Computed values

According to LAK ΔSCF on r2SCAN geometries, a Hf atom (bonded to 6 O at 2.08 to 2.22 Å; 2.9 Å into the amorphous HfO2 from the electrode's outer plane) in a stack of amorphous HfO₂ sandwiched between TiN(111) electrodes with 5.2 additional O atoms/nm² (remark: atoms' shifts narrowly missed their lab check; one small model of the interface; the stack has a lower, rebuilt form; a final state screened by an electron from the metal, up to 1 eV under the poorly screened one; the oxide's binding energies are probably too high) has a difference of the Hf 4f binding energy from that of gaseous HfF4 (the solid's counted from the Fermi level, and the gas's from the vacuum level) of -8.07 eV.